Computed values

With r2SCAN+rVV10, we obtain for AcBrF₂ (space group R3̄m) a net magnetic moment μ of 0.0 μ_B/atom.
With DFT-r2SCAN, we obtain for Bi₂WO₆ (bismuth tungstate) (space group Pca2₁) an electron effective mass for density of states calculations of 3.36 m0, a minimum directional electron effective mass of 0.76 m0, a vertical energy gap from the conduction band edge to the next band up of 0.03 eV, a valence-band DOS effective mass of 5.18 m0, a hole effective mass in the lightest direction of 2.53 m0 and an effective hole mass mh* along the direction of largest mass of 6.77 m0.
With DFT-r2SCAN, we obtain for zircon-type scandium vanadate a ρ_calc of 3.78 g cm⁻³, a formation energy ΔEcp relative to the most competing phases of -55 meV/atom and an E_coh per atom of 6.48 eV per atom. Experimentally, it has a density of 3600 kg/m³.
Calculations on CsH (cesium hydride) (space group P6₃/mmc) with r2SCAN+rVV10 yield a ρ_calc of 3.69 g cm⁻³, a formation energy ΔEcp relative to the most competing phases of 8 meV/atom and an E_coh per atom of 1.85 eV per atom. In experiments on CsH (B1, Fm-3m), the density is 3.4 g/cm³. In experiments on CsH (Fm-3m), the cohesive energy is 82 kcal/mol.